Calculated properties

rock-salt MgO, Ag-on-Mg substitution (Ag_Mg), charge 0, spin 1/2, about D4h symmetry, nucleus: Mg with 6 O at 2.09 to 2.13 Å, 2.99 Å from the atom with the most spin, mean of 8 alike
functional: HSE
remark: the isotropic part lacks core polarization
isotropic part of the ²⁵Mg hyperfine tensor: 0.61 MHz
²⁵Mg axial hyperfine parameter b (A∥ = a + 2b): -0.10 MHz